Calculated properties

atomic B on the Cu(110) surface, 1.8 B atoms/nm², most stable site by RPBE on rescaled rev-vdW-DF2 geometries (remark: the same calculation in rev-vdW-DF2 missed its lab check on pure metals) => adsorption energy of B relative to gas-phase BH3 − 3/2 H2 (negative = exothermic) 0.37 eV
P* on Ti(0001), P at its most stable site, 1.9 atoms/nm² by BEEF-vdW on rescaled rev-vdW-DF2 geometries (remark: the same calculation in rev-vdW-DF2 missed its lab check on pure metals; magnetic, but relaxed without spin) => adsorption energy of P relative to gas-phase PH3 − 3/2 H2 (negative = exothermic) -2.24 eV
clean Ge(001)-(2×1), reaction InCH3(g) → InCH3* (adsorption of a growth species), slab model with a 2.56 nm² lateral cell by RPBE//r2SCAN+rVV10 (remark: not checked against measurements) => adsorption energy (negative values indicate binding) -1.11 eV
atomic F on the Si-terminated C49-TiSi2(021) surface, axes a < c < b, 1.2 F atoms/nm², most stable site by RPBE on rescaled rev-vdW-DF2 geometries (remark: the same calculation in rev-vdW-DF2 missed its lab check on pure metals; the real surface would probably be partly covered by its own adatoms) => energy of HF(g) → adsorbed F + ½ H2(g), negative if exothermic -1.00 eV
one Ar atom on free-standing monolayer h-BN with a 13-atom hole (the three rings about one B) whose 9 rim atoms each carry one H by HSE06-D3(BJ) on r2SCAN+rVV10 geometries (remark: r2SCAN+rVV10 missed its lab check on the few such cases measured) => physisorption energy E_phys (negative if exothermic) -0.132 eV
chemisorbed B on ferromagnetic Ni(100), B at its most stable site, 1.8 atoms/nm² by r2SCAN+rVV10 on rescaled rev-vdW-DF2 geometries (remark: the same calculation in rev-vdW-DF2 missed its lab check on pure metals) => adsorption energy of B relative to gas-phase BH3 − 3/2 H2 (negative = exothermic) -1.74 eV
single Ne atom on a freestanding 1H-MoTe2 monolayer with one Te vacancy in the top surface by r2SCAN+rVV10 (remark: r2SCAN+rVV10 missed its lab check on the few such cases measured) => physisorption adsorption energy at the upper-surface minimum, negative if favorable -0.088 eV
C adsorbed on Sc-terminated ScSi(010), axes c < a < b, 1.7 C atoms/nm², most stable site by rev-vdW-DF2 (remark: this method missed its lab check on pure metals) => reaction energy ΔE for CH4(g) + * → C* + 2 H2(g) (negative if exothermic) 2.44 eV
clean (110) surface of AlSb, reaction As2(g) → As2* (adsorption of a growth species), slab model with a 1.61 nm² lateral cell by rev-vdW-DF2//r2SCAN+rVV10 (remark: not checked against measurements) => adsorption energy (negative values indicate binding) -1.45 eV
atomic O on the N-terminated ε-TaN(10-11) surface, O at its most stable site, 1.2 atoms/nm² by BEEF-vdW on rescaled rev-vdW-DF2 geometries (remark: the same calculation in rev-vdW-DF2 missed its lab check on pure metals) => formation energy of adsorbed O from H2O(g) with H2(g) as by-product (negative means exothermic) -2.26 eV
one Ne atom on free-standing single-layer 1H-MoS2 with an opposite-face S divacancy of minimal separation by r2SCAN+rVV10 (remark: r2SCAN+rVV10 missed its lab check on the few such cases measured) => physisorption energy E_phys (negative if exothermic) -0.085 eV
one Ne atom on suspended single-layer 1H-MoSe2 with one upper-face Se replaced by O by HSE06-D3(BJ) on r2SCAN+rVV10 geometries (remark: r2SCAN+rVV10 missed its lab check on the few such cases measured) => physisorption adsorption energy at the upper-surface minimum, negative if favorable -0.061 eV
adsorbate-free GaAs(111)A in its (2×2) phase, reaction GaCl(g) → GaCl* (adsorption of a growth species), slab model with a 1.66 nm² lateral cell by RPBE//r2SCAN+rVV10 (remark: not checked against measurements) => adsorption energy (negative values indicate binding) 1.20 eV
one CO molecule on free-standing monolayer 1H-MoS2 with a hole of one ring (three Mo and three S columns) by r2SCAN+rVV10 (remark: r2SCAN+rVV10 missed its lab check on the few such cases measured; the empty sheet may be in a higher spin state; the molecule can also react with the sheet) => physisorption energy E_phys (negative if exothermic) -0.130 eV
clean mixed-dimer InP(001)-2×4, reaction Sb2(g) → Sb2* (adsorption of a growth species), simulation box cross-sectional area: 2.77 nm2 by RPBE//r2SCAN+rVV10 (remark: not checked against measurements; a bond of the slab itself opens) => adsorption energy, negative when bound -2.35 eV
one H2O molecule on unsupported graphene with a divacancy whose 4 dangling-bond sites are occupied by N in place of C by HSE06-D3(BJ) on r2SCAN+rVV10 geometries (remark: r2SCAN+rVV10 missed its lab check on the few such cases measured; the molecule can also react with the sheet) => physisorption energy E_phys (negative if exothermic) -0.440 eV